* low-density a-InGaZnO₄ model with ρ = 5.24 g·cm⁻³, O atom (bonded to 2 In and 1 Ga at 1.83 to 2.13 Å), quenched structure 4, no defects: HSE06 on r2SCAN geometries (remark: such values missed their lab check; a learned potential made the glass) oxygen-17 quadrupolar coupling C_Q 5.41 MHz